r2SCAN+rVV10 run on rhombohedral RbBrCl2 [R-3m, no. 166] finished: ΔE(VB1–VB2) = 0.00 eV
r²SCAN run on triclinic ZnBaP2O7 [P-1, no. 2] finished: ΔE(VB1–VB2) = 0.05 eV